| Crystal | Symmetry | Case | Functional | Remark | Result |
|---|---|---|---|---|---|
| dried amorphous SiO2, with strained, exposed Si and 1.4 free OH per nm² | - | surface Si atom (bonded to 3 O, and to C of the adsorbate; 1.3 Å below the adsorbate-free surface's top heavy atom) beside reacted CO (inserted into a surface Si-O bond), coverage 0.69 per nm² | PBEsol ΔSCF on r2SCAN+rVV10 geometries | its lab check passed, but had no case like this; one small patch, and a learned potential made the glass; the surface is metastable, as it has a lower form; other products may be lower | binding energy E_b of the silicon 2p3/2 level with respect to the vacuum level of the surface without adsorbates (calibrated to one measured line) 108.59 eV; silicon 2p3/2 core-electron binding energy shift (ΔCEBE) from the same level in the substrate 0.02 eV |
| a-In–Ga–Zn–O with cation ratio In:Ga:Zn = 1:2:1 | - | O atom (bonded to 2 In and 1 Ga; 3.07 Å from the defect) at an O vacancy holding one H (charge -1; as H on metal; the missing O was bonded to 3 In and 1 Ga; nearest metals Ga at 2.3 Å, In at 2.3 Å, In at 2.4 Å, In at 2.5 Å and Zn at 3.1 Å) | LAK on r2SCAN geometries | such values missed their lab check; a learned potential made the glass; it may ionize in a larger cell; metals trap two of the electrons, and in HSE06 such forms are almost never as stable as charge +1; includes a lasting rearrangement of the glass | ¹⁷O NMR quadrupolar coupling parameter C_Q 4.83 MHz |
| AlMe3 adsorbed on GaN(0001), with OH on three in four of the top Ga atoms and H2O on the rest | - | coverage 0.95 per nm², intact | RPA+rSE@PBEsol//r2SCAN+rVV10 | not checked against measurements; the slab has an unscreened polarization field; counts from the monomer, though the vapour can be largely dimers; the surface is metastable, as it has a lower form; at best metastable, as a reacted form is lower in r2SCAN+rVV10 | ΔE_ads (negative means binding) -1.19 eV |
| ZnInGaO4 (indium gallium zinc oxide) | R3m, No. 160 | chromium at an interstitial site (Cr_i), in the growth that favours it most, with chemical potentials relative to the elements of -1.77 eV for Cr | r2SCAN with HSE06 band edges | a lower state may be missing; an unsure finite-size correction; the guest may have taken a host atom's site; not checked against measurements | formation energy E_f of the defect with charge +5 for a Fermi level at the top of the valence band -5.64 eV; formation energy E_f of the defect with charge +4 for a Fermi level at the top of the valence band -5.39 eV |
| the gas-phase dissociative electron attachment e⁻ + InCl2(OH2) → InCl2⁻ + H2O | - | - | B2GP-PLYP-D3(BJ)//ωB97X-D3(BJ) | not checked against measurements | reaction threshold energy from thermochemistry at 0 K -2.76 eV |
| the aqueous reaction HOCl + SiH2(SiH3)2 → HCl + SiH(OH)(SiH3)2 | - | undissociated molecules at 1 mol/L in pure water, no explicit solvent | ωB97M-V/SMD//B3LYP-D4 | checked against only a few measurements | reaction free energy at 25 °C -314.0 kJ mol⁻¹; ΔE_rxn (electronic) -320.6 kJ mol⁻¹ |
| Y in place of Al at the 180° domain wall on (21-30) in wurtzite AlN | - | an IDB* with a kink every 2½ cells, whose step moves those kinks, charge 0, one defect per 82 Å² of wall | r2SCAN+rVV10 | - | smallest Y bond length, most stable domain-wall configuration 2.15 Å; Bader partial charge of the yttrium atom at its most favorable site at the domain wall 1.98 e; smallest Y bond length, lower-energy domain 2.16 Å; Q_B(Y), lower-energy domain 1.97 e |
| Si_Ni substitution at the CSL Σ7 (321)[-111] symmetric tilt boundary in NiAl (CsCl structure) | - | substituting on the most compressed Ni site, one solute atom per 0.92 nm² | r2SCAN meta-GGA | not checked against measurements; the solute relaxes over 1 Å off that site | E_seg vs. substitutional solute in bulk NiAl (E_seg < 0: segregation favored) -0.56 eV |
| polar orthorhombic (Pca21) Hf0.5Zr0.5O2 with La on 6.25% of the cation sites and compensating vacancies on 1.56% of the O sites | - | stress-free, one quasi-random Hf15Zr15La2O63 cell, uniform polarization reversal with oxygen crossing the cation planes, through Pbcm | r2SCAN+rVV10 | - | transition-state cell volume normalised by the number of cation sites 33.50 Å3; theoretical VBM–CBM gap (at the transition state) 4.03 eV |
| the gas-phase dissociation GaClI⁺ → GaCl⁺ + I | - | - | ωB97M-V//ωB97X-D3(BJ) | not checked against measurements | 0 K dissociation energy 2.94 eV |
| bare, unpassivated (001) surface of the C54 polymorph of TiSi2 | - | Cl atom (in Cl2HSi; bonded to Si, and to Ti of the surface; one of 2 alike) of reacted SiHCl3 (split into Cl2HSi (on Si and Ti) and Cl (on Ti)), coverage 0.64 per nm² | PBEsol ΔSCF on r2SCAN+rVV10 geometries | its lab check passed, but had no case like this; the thin slab distorts; the surface is metastable, as it has a lower form; other products may be lower | chlorine 2p3/2 electron binding energy below the Fermi level after calibration against a single experimental peak 200.15 eV |
| gas-phase negative ion formation via e⁻ + HOI → OH⁻ + I | - | - | ωB97M-V//ωB97X-D3(BJ) | not checked against measurements | reaction threshold energy from thermochemistry at 0 K 0.23 eV |
| gas-phase H-loss channel [GaH2Br]⁺ → [GaHBr]⁺ + H | - | - | ωB97M-V//ωB97X-D3(BJ) | not checked against measurements | 0 K dissociation energy 0.57 eV |
| Ge dangling bond (backed by three O) with P in place of the Ge near the interface of nitrided GeO2 on Ge(001) | - | 5.1 Å into the amorphous GeO2 from interface 1 | r2SCAN meta-GGA | one site in one model; the defect moves or rebonds away from this site; not checked against measurements | passivation reaction energy (negative if exothermic) exchanging atoms with black P and Ge (Fermi level at mid-gap of Ge) -1.61 eV |
| a free-standing (101) film of 12 cation layers cut from non-polar orthorhombic (Pbcn) HfO2 | - | indexed on a 4.9 × 5.7 × 5.2 Å cell, bare | PBEsol on r2SCAN+rVV10 geometries | not checked against measurements | E_surf (mean of both faces) 1.58 J/m^2; relative energy with the bulk monoclinic (P21/c) phase set to zero 468.7 meV per cation; relative energy of the parent bulk polymorph, referenced to bulk monoclinic P21/c 133.1 meV per cation; vacuum-level difference ΔE_vac between the two sides (absolute value) 0.00 eV |
| adsorbate-free Ru(0001) | - | C atom (in C4H10NSi; bonded to 2 H, N and C; one of 2 alike) of reacted SiH3(NEt2) (split into C4H10NSi (on Ru) and 3 × H (on Ru)), coverage 0.99 per nm² | PBEsol ΔSCF on r2SCAN+rVV10 geometries | not checked against measurements; other products may be lower | core-level C 1s binding-energy shift (relative to C bonded to 2 H, N and C in gaseous SiH3(NEt2), after adding the adsorbate-free surface's work function) -0.91 eV |
| Si-terminated fluorite NiSi2(111) joined to a like-terminated fluorite NiSi2(111) slab through 3.2 × 10¹⁴ atoms cm⁻² of oxygen | - | listed from the bottom up, close-packed rows parallel, the two leads twinned | DFT (PBEsol) | the same calculation in r2SCAN missed its lab check; an idealized interface; the parted faces rebuild | W_sep at the weakest cut 1.80 J/m^2 |
| a-In–Ga–Zn–O with cation ratio In:Ga:Zn = 1:3:2 | - | Ga atom (bonded to 5 O; 3.39 Å from the defect) (the higher in coupling of 2 such) at interstitial H (charge +1; as a hydroxyl; nearest metals Ga at 2.5 Å, Zn at 2.7 Å, In at 2.8 Å, Ga at 3.4 Å and Ga at 3.4 Å) | LAK on r2SCAN geometries | such values missed their lab check; a learned potential made the glass | gallium-71 quadrupolar coupling C_Q 15.8 MHz |
| e + Si(OH)4 → OH + Si(OH)3+ + 2e (dissociative ionization, gas phase) | - | - | B2GP-PLYP-D3(BJ)//ωB97X-D3(BJ) | not checked against measurements | reaction threshold energy from thermochemistry at 0 K 12.50 eV |
| a-In–Ga–Zn–O with cation ratio In:Ga:Zn = 5:1:3 | - | O atom (bonded to 3 In at 2.06 to 2.13 Å), defect-free, quenched sample 3 | LAK on r2SCAN geometries | such values missed their lab check; a learned potential made the glass | ¹⁷O NMR quadrupolar coupling parameter C_Q 4.50 MHz |
| a-In–Ga–Zn–O with cation ratio In:Ga:Zn = 2:1:1 | - | defect-free | r2SCAN meta-GGA | such values missed their lab check; a learned potential made the glass | mean size of the quadrupole coupling C_Q of ⁶⁷Zn (highest of 7 quenched samples) 26.0 MHz; scatter (1σ) of the mean size of the quadrupole coupling C_Q of ⁶⁷Zn (over 7 quenched samples) 2.3 MHz; mean size of the quadrupole coupling C_Q of ⁷¹Ga (mean over 7 quenched samples) 15.9 MHz; mean size of the quadrupole coupling C_Q of ⁷¹Ga (lowest of 7 quenched samples) 13.9 MHz; mean size of the quadrupole coupling C_Q of ⁷¹Ga (highest of 7 quenched samples) 17.1 MHz; scatter (1σ) of the mean size of the quadrupole coupling C_Q of ⁷¹Ga (over 7 quenched samples) 1.1 MHz |
| Si-Si bond-breaking attack of HF2⁻(aq) on the Si(OH)2F-SiH3 cluster model of silicon | - | 3 further explicit waters, etchant at 1 mol/L, associative path | LC-ωPBE-D3(BJ)/SMD//B3LYP-D4 | this method missed its lab check; the change with temperature is unreliable | log10 of the pseudo-first-order Eyring rate constant per bond in s⁻¹ at 80 °C and 1 mol/L etchant -1.6 |
| Ge–Hf pair (neutral atoms, isolated) | - | lowest electronic state found, spin-unrestricted | scalar-relativistic r2SCAN | - | number of spin-up minus spin-down electrons with the atoms 0.8 Å apart 2; number of spin-up minus spin-down electrons with the atoms 0.9 Å apart 2; number of spin-up minus spin-down electrons with the atoms 1 Å apart 2; number of spin-up minus spin-down electrons with the atoms 1.1 Å apart 2; number of spin-up minus spin-down electrons with the atoms 1.2 Å apart 2; number of spin-up minus spin-down electrons with the atoms 1.3 Å apart 2 |
| S at the Σ5 CSL twist boundary on the (001) plane of fcc Rh | - | substituting for Rh, 2.77 solute atoms per nm² | LAK + Landauer transport | the same calculation in r2SCAN missed its lab check on pure metals' clean boundaries; the solute changed the boundary's structure; may not be converged | solute-induced increase in specific grain boundary resistance 0.169 fΩ m²; specific resistance (resistance × area) 0.544 fΩ m²; average electron reflection coefficient 56.6 %; Landauer conductance per unit area 1.041 ×10¹⁵ S/m² |
| mono-F-terminated Si(100)-(2×1) (one F bonded to each dimer atom) | - | etch step (*Si)2(*SiF)Si• + CF4(g) → (*Si)2(*SiF)SiF + CF3(g) (the dangling bond taking F from CF4), 1.18 nm² cell | transition-state theory on HSE06-D3(BJ)//r2SCAN+rVV10 with a ωB97M-V cluster correction | r2SCAN+rVV10 missed its lab check on barriers; semilocal DFT tends to lower or remove radicals' barriers | log10 of the pseudo-first-order rate constant in s⁻¹ per free site, from the gas at 1 Torr and 25 °C -20.6; log10 of the pseudo-first-order rate constant in s⁻¹ per free site, from the gas at 1 Torr and 250 °C -10.3; log10 of the pseudo-first-order rate constant in s⁻¹ per free site, from the gas at 1 Torr and 600 °C -4.6; log10 k (k in s⁻¹) at 25 °C, starting from the adsorbed state -12.5; log10 k (k in s⁻¹) at 250 °C, starting from the adsorbed state -1.5 |
| one Kr atom on free-standing graphene with a six-atom hole (one ring) | - | - | RPBE-D3(0) on r2SCAN+rVV10 geometries | r2SCAN+rVV10 missed its lab check on the few such cases measured | physisorption energy E_phys (negative if exothermic) -0.115 eV |
| (100)-(2×1) Si0.5Ge0.5 with one H on each dimer atom | - | etch step (*Ge)2(*GeH)SiH + H2O2(g) → (*Ge)2SiH(OH) + *GeH(OH) (H2O2 breaking the Si-Ge dimer bond), at a site where one Si atom starts bonded to H at 1.49, Ge at 2.38, Ge at 2.39, Ge at 2.44 Å, 1.22 nm² cell | ωB97M-V//r2SCAN+rVV10 | not checked against measurements; one random arrangement of the alloy | energy of the product relative to the separated reactants -4.69 eV |
| a 3-atom Cu cluster on bare rutile TiO2(110) | - | lowest form found, unreacted with the surface | DFT (PBEsol) | the same calculation in r2SCAN+rVV10 missed its lab check; depends on the slab's thickness | binding energy per atom relative to isolated adatoms (positive = bound) 0.43 eV; detachment energy of one atom to an isolated adatom 0.68 eV; ΔE per atom relative to bulk metal 1.50 eV; binding energy per atom relative to free atoms (positive = bound) 2.57 eV |
| bare Si(001)-2×1 surface with one Sb atom occupying the closest equivalent top-layer position that has no bond to the site | - | reaction AsH3(g) → AsH2* + H* (dissociative adsorption) at the two atoms of one dimer (bare Si and bare Si), 2.36 nm² cell | r2SCAN+rVV10 | - | product-state bond length of the newly formed As–Si bond 2.38 Å; product-state bond length of the newly formed H–Si bond 1.49 Å |
| non-crystalline Ga-Zn oxide of metal composition Ga:Zn = 1:2 | - | metal with a share of the trapped electrons at interstitial H (charge -1; with two electrons trapped on metals) | LAK on r2SCAN geometries | such values missed their lab check; a learned potential made the glass; some sites may ionize in a larger cell; some sites include a lasting rearrangement of the glass; most sites are probably less stable than at charge +1 | max abs(C_Q) of ⁷¹Ga for 5 sites with Ga as that atom 26.3 MHz; 1σ variability of the ⁷¹Ga QCC magnitude (C_Q) among 5 Ga sites 3.2 MHz |
| the gas-phase dissociative electron attachment e⁻ + AlCl2(OH) → AlCl2⁻ + OH | - | - | CCSD(T)//ωB97X-D3(BJ) | not checked against measurements | reaction threshold energy from thermochemistry at 0 K 3.13 eV |
| CH3CHCH2 on the Co/Si-terminated (110) surface of CoSi2 | - | - | RPBE//rev-vdW-DF2 | the same calculation in rev-vdW-DF2 missed its lab check | binding energy to the surface (negative if bound) -0.61 eV; formation energy referenced to gas-phase CH4 and H2 2.42 eV |